SiH2F2* on mixed Ru/Si-terminated RuSi(110) (CsCl structure)
functional: rev-vdW-DF2
remark: some starts fell apart, so it may be short-lived
zero-point energy change on adsorption: -0.04 eV
net Bader charge on the adsorbate: 0.01 e
work function change on adsorption (one adsorbate per 0.97 nm²): 0.30 eV
highest harmonic wavenumber of the adsorbate: 1764 cm-1

(0001)-oriented α-Al2O3 with its surface hydroxylated to 15.3 bridging OH per nm², surface O atom (bonded to 2 Al, and to Hf of the adsorbate; accepting an H bond from O; level with the adsorbate-free surface's top heavy atom) beside the adsorbed product of the step O-Hf(NEtMe)3* + H2O → O-Hf(NEtMe)2(OH)* + HNEtMe (earlier: Hf(NEtMe)4 binds at O-H and loses NEtMe as HNEtMe), coverage 0.73 per nm²
functional: r2SCAN+rVV10
remark: the product may have lower forms
shortest bond length O-Al: 1.79 Å
longest bond length O-Al: 1.90 Å
bond length O-Hf (to the adsorbate): 2.05 Å
hydrogen-bond length from H to its acceptor (accepted from O): 2.16 Å

freestanding (001)-oriented Hf0.5Zr0.5O2 thin film 12 cation layers thick, cut from the ferroelectric orthorhombic Pca2_1 phase, polar axis c, Hf and Zr in alternate planes, with 1 × (OH⁻ added on the positive face and H⁺ added on the negative face) per 26 Å² cell
functional: r2SCAN+rVV10
remark: not checked against measurements
mean bond length of O bound to 2 cations (at the polarization's negative face): 2.01 Å
mean Bader charge of O bound to 2 cations (at the polarization's negative face): -1.24 e
mean bond length of O bound to 3 cations (at the polarization's negative face): 2.17 Å
mean Bader charge of O bound to 3 cations (at the polarization's negative face): -1.35 e
mean bond length of OH bound to 2 cations (at the polarization's negative face): 2.18 Å
mean Bader charge of OH bound to 2 cations (at the polarization's negative face): -0.68 e

Cl–H bond scission of HCl* to Cl* + H* over the Si termination of Mo5Si3(110)
functional: RPBE//rev-vdW-DF2
remark: not checked against measurements
reaction energy (each species adsorbed separately): -1.59 eV

zinc-blende AlP [F-43m], In on Al's site, with the pure elements as reservoirs
functional: r2SCAN with HSE06 band edges
remark: not checked against measurements
formation energy with Fermi level in mid gap: 0.86 eV
most stable charge with Fermi level in mid gap: 0.00 e

gas-phase dissociation HfCl3(acac) → HfCl2(acac) + Cl, acac: acetylacetonato
functional: B2GP-PLYP-D3(BJ)//ωB97X-D3(BJ)
remark: not checked against measurements
bond dissociation energy at 0 K: 4.41 eV

a-Al2O3/a-SiO2 interface system, interface 2
functional: HSE
remark: one small model of the interface; this method missed its lab check
valence band offset (VBM of amorphous Al2O3 less that of amorphous SiO2): 0.48 eV
conduction band offset (CBM of amorphous SiO2 less that of amorphous Al2O3): 1.55 eV

aqueous conversion of [NiF3(OH)(H2O)2]²⁻ (distorted octahedral, triplet) to [NiF3(OH)(H2O)]²⁻ (square pyramidal, triplet), balanced by liquid water
functional: ωB97M-V/SMD//B3LYP-D4 with no outer waters
remark: not checked against measurements; a species may have a lower form
standard Gibbs energy change at 25 °C: -2.6 kJ/mol

bare (110) face of NiAl, reaction aniline → NHPh* + H* (by N-H scission), 0.92 nm² cell, gas at 10 Pa
functional: transition-state theory on rev-vdW-DF2//r2SCAN+rVV10
remark: this method missed its lab check on sticking probabilities
Arrhenius activation energy of the reaction from the adsorbed state (250 °C): 0.84 eV
log10 of the rate constant of the reaction from the adsorbed state in s⁻¹ (250 °C): 5.0
log10 of the reverse rate constant in s⁻¹ (250 °C): 6.2
log10 of the reaction probability per collision (250 °C): -4.1

Ru [#194], cleavage on the (10-11) plane, cut between atomic planes 1.71 Å apart
functional: PBEsol on rescaled r2SCAN geometries
remark: not checked against measurements
relaxed work of separation (both faces together, in the 1×1 cell): 6.73 J/m²
rigid work of separation (both faces together, unrelaxed): 6.96 J/m²
peak traction (in rigid separation, estimated at r2SCAN's peak opening): 48.4 GPa

V_O + 2 H near the amorphous SiO2/amorphous InGaZnO4 interface, model 2, 1.7 Å into the amorphous SiO2 from interface 1
functional: TASK
remark: one site in one model; one charge is only metastable; the passivant doesn't stay bonded at the defect; includes a wider rearrangement of the stack; its depth differs with its charge; the same calculation in HSE06 missed its lab check
transition level above valence band of amorphous InGaZnO4 (+3/+2): -0.41 eV

an N dangling bond (backed by three Ga) near the interface of SiO2 on the polar faces of GaN, 0.8 Å into the GaN from interface 2, the N face, (000-1), of GaN against SiO2, total charge 0, reaction: N• + H2 → N-H + H
functional: RPBE
remark: one path at one site in one model; a higher saddle may be missing; not checked against measurements
energy of the transition state relative to the neutral dangling bond alone and H2 in the gas: 0.98 eV